Computed values

PBE+rVV10L predicts that a (001) thin film of NiSi (~14 Å thick, outermost Ni replaced by Pt) has a calculated band gap of 0.00 eV.
HSE06@PBE gives a sheet of In5GaSe6 a calculated band gap of 2.35 eV.